Simulation summary

| compound | space group | theory | absorption of a small sphere in water (400 to 700 nm) [μm²/μm³] | absorption of a small sphere in water (700 to 1350 nm) [μm²/μm³] |
|---|---|---|---|---|
| Sc₂CuAl₈ | #123 | r2SCAN | 9.4 | 5.4 |
| Y₂AgIn₂ | #12 | r2SCAN | 22 | 7.0 |
| Cr₂RuN | #160 | r2SCAN | 9.2 | 3.1 |
| Y₂Ni₃ | #64 | r2SCAN | 16 | 4.4 |
| PdCu₃Ga₃ | #176 | r2SCAN | 14 | 5.0 |
| Sr₂Y₄Sb₃N₂ | #139 | r2SCAN+rVV10 | 8.7 | 4.3 |
| Sc4AgAl3 | I4/mmm | r2SCAN | 17 | 3.9 |
| Ti10Si3As3 | P-62m | r2SCAN | 17 | 4.7 |
| La8Au2Si | C2/m | r2SCAN | 18 | 3.9 |
| Sr2FeGeO6 | Fm-3m | r2SCAN+U | 12 | 22 |
| titanium disilicide (TiSi₂) | #62 | r2SCAN | 10 | 3.6 |
| YCu₄P₃ | #123 | r2SCAN | 12 | 5.2 |